amorphous SiO2 with 4.1 OH per nm², band of the Si-O stretch of OH bonded to Si (mixed with the bend of OH bonded to Si; the highest in wavenumber of 3 such; one mode per cell) at the reacting site after the step O-H* + HfCl4 → O-HfCl3* + HCl, 1.5 nm² cell
functional: rev-vdW-DF2
remark: one small patch, and a learned potential made the glass; the product may have lower forms
mean bond length ⟨r⟩ of the stretching bonds: 1.603 Å